rev-vdW-DF2 predicts that the band of the O-H stretch of OH bonded to Si (one mode per cell) at the reacting site after the step Sn-O-H* + HfCl4 → Sn-O-HfCl3* + HCl (earlier: SnCl4 binds at O-H and loses Cl as HCl, then H2O replaces the grafted group's Cl with OH, releasing HCl (three times)) on α-cristobalite SiO2(101) with 4.9 single silanols per nm² (1.6 nm² cell) (remark: not checked against measurements; the product may have lower forms) has an infrared intensity per cell for polarization perpendicular to the surface of 3.0 km/mol.